| crystal | space group | case | functional | remark | result | observed |
|---|---|---|---|---|---|---|
| monoclinic HfSe2 (hafnium diselenide) | P21/c | - | DFT-PBEsol | - | theoretical energy band gap 0.38 eV | HfSe2 (P-3m1): band gap 1.13 eV (n-type) |
| tetragonal ordered Zr0.5Ti0.5N | P4/mmm | +1% axial strain along [001] at fixed cross-section | DFT-PBE | - | mean distance to the closest neighbouring atom 2.225 Å; min. Ti–1NN distance 2.225 Å; longest Ti–X distance (X = first-shell neighbor) 2.237 Å | - |
| tetragonal Mn2CoAu intermetallic | P4/mmm | +3.6% [110]/[001] shear strain | CHGNet 0.3.0 (machine-learned potential) | not the ground state | energy relative to the unstrained structure 2.098 meV atom⁻¹; shearing stress 1.365 GPa | - |
| h-boron nitride | - | at 1.5 GPa | GLLB-SC | - | theoretical energy band gap 6.14 eV | BN (h-BN, P63/mmc) at ambient pressure: band gap 6.1 eV |
| tetragonal ordered GeMgSe0.5Te1.5 | P4/mmm | - | DFT (LDA) | - | average volume per atom 24.4 Å³/atom | - |
| orthorhombic Ge1 La1 Pt2 Si1 | Pmm2 | - | DFT-PBEsol | - | ΔE_f -1.06 eV atom⁻¹ | - |
| orthorhombic Ru3Ir intermetallic | Pmm2 | - | vdW-DF2 | - | average volume per atom 15.1 Å³/atom | - |
| triclinic B2 Mn1 Ni1 P2 | P1 | lattice fixed to that of MnIrB2P2 | DFT-PBEsol | - | mean distance to the closest neighbouring atom 2.043 Å; mean Ni-site bond distance (CN = 3) 2.143 Å | - |
| ScNbSb2Cl2 | P-6m2 | - | WC | - | N(E) within ~0.2 eV of E_F 0.768 states/eV per atom | - |
| tetragonal ordered ZnSe0.4Te0.6 | I-4m2 | - | DFT-PBE | - | m_e* 0.08 m_0 | - |
| hexagonal hafnium vanadium nitride HfVN2 | P-6m2 | - | optB88-vdW | without LO-TO splitting | highest-frequency Γ mode without LO–TO splitting 639 cm-1 | - |
| monoclinic Ge1 Hf1 N8 Si4 | Pm | +1.2% isotropic strain within the (001) plane | DFT-PBEsol | doubtful | direction-averaged hole mass m_h (harmonic mean) 1.393 m_0 | - |
| monoclinic ordered PtPdSi1.5Ge0.5 | Pm | - | DFT-PBE | - | a-axis length 5.677 Å; length of lattice vector b 3.597 Å; cell length c 6.110 Å; mass density 10.11 g/cm³; mean distance to the closest neighbouring atom 2.455 Å; conventional-cell β 90.32 degrees | - |
| Pb2ZrTiO6 | I4mm | +1.5% uniaxial strain along [001] | DFT-PBE | - | theoretical energy band gap 2.30 eV | - |
| gamma-silicon nitride | - | - | DFT-PBE | - | m_e* 0.38 m_0 | Si3N4 (amorphous): electron mass 0.5 m_e (film, approximate value) |
| cubic double perovskite ScPb2SbO6 | - | - | DFT-PBEsol | - | m_e* 0.29 m_0 | - |
| TaNbW2As8 | Cm | -2% biaxial strain in the (100) plane | DFT-r2SCAN | - | a-axis length 13.76 Å; length of lattice vector b 3.321 Å; cell length c 9.042 Å; mass density 10.04 g/cm³; mean distance to the closest neighbouring atom 2.544 Å; min. As–1NN distance 2.408 Å | - |
| trigonal S (sulfur) | P3221 | -1.5% [1-100] uniaxial strain | PET-MAD-S 1.6+D3(BJ) (machine-learned potential) | without LO-TO splitting | highest-frequency Γ mode without LO–TO splitting 457 cm-1 | unstrained S (orthorhombic (rhombic), Fddd): highest zone-centre phonon 473 cm⁻¹ (polycrystal, 300 K, Raman-active Ag internal mode, Raman scattering) |
| cubic potassium mercury chloride KHgCl3 | Pm-3m | - | DFT-PBE | - | N(E) within ~0.2 eV of E_F 0.077 states/eV per atom | - |
| Ba2SrZr3O9 | P4/mmm | - | SevenNet-l3i5+D3(BJ) (machine-learned potential) | - | G_Hill 89.15 GPa; VRH-averaged elastic modulus E 224.3 GPa; VRH Poisson's ratio 0.258; polycrystalline P-wave velocity 6.878 km s⁻¹; S-wave velocity of the polycrystalline material 3.929 km s⁻¹; Debye temperature Θ_D from the average sound velocity 527.6 K | - |
| orthorhombic Ta2W intermetallic | Fmmm | - | PBEsol+SOC | - | theoretical energy band gap 0.00 eV | - |
| dhcp iron | P63/mmc | - | DFT-PBEsol | doubtful | N(E) within ~0.2 eV of E_F 1.610 states/eV per atom; Fermi-surface average of v_F 2.861 10⁵ m/s | - |
| tetragonal mercury lutetium oxide HgLu2O4 | I4/mmm | - | DFT-PBEsol | - | average volume per atom 15.1 Å³/atom | - |
| MgCoO2 | Pmc21 | -0.75% biaxial strain in the (001) plane | PET-OMat-S (machine-learned potential) | - | average volume per atom 12.2 Å³/atom | - |
| orthorhombic ordered In0.5Al0.5P0.5Sb0.5 | Pmm2 | -3% axial strain along [001] at fixed cross-section | DFT-PBEsol | without LO-TO splitting | highest-frequency Γ mode without LO–TO splitting 386 cm-1 | - |
| rhombohedral Bi1 Sb1 Te3 | R3m | - | HSE03 | - | theoretical energy band gap 0.32 eV | - |
| monoclinic ErNbMo2 intermetallic | P2/m | - | DFT-PBEsol | - | average volume per atom 17.6 Å³/atom | - |
| TaNbO5 | Pm | -1% uniaxial strain along [001] | GLLB-SC | - | theoretical energy band gap 4.00 eV | - |
| hexagonal Au2CuSn3 intermetallic | P63/mmc | -2.25% isotropic strain within the (0001) plane | DFT-PBEsol | - | N(E) within ~0.4 eV of E_F 0.338 states/eV per atom; energy relative to the unstrained structure 11.66 meV atom⁻¹; average in-plane stress (tensile positive) -3.816 GPa | - |
| orthorhombic manganese cobalt boride MnCoB3 | Cmcm | - | DFT-PBE | - | magnetic moment 0.36 μB/atom | - |
| tetragonal Ni2AlFe intermetallic | P4/mmm | - | DFT-PBE | - | mass density 7.053 g/cm³; mean distance to the closest neighbouring atom 2.498 Å; a-axis length 2.677 Å; cell length c 6.579 Å; mean Al-site bond distance (CN = 12) 2.551 Å | - |
| rhombohedral ordered In0.5Ga0.5AlO3 | R3 | +1.5% [11-20] uniaxial strain | DFT-PBE | - | a-axis length 5.068 Å; cell length c 13.45 Å; mass density 5.512 g/cm³; mean distance to the closest neighbouring atom 1.928 Å; min. Ga–1NN distance 1.974 Å; longest Ga–X distance (X = first-shell neighbor) 2.114 Å | - |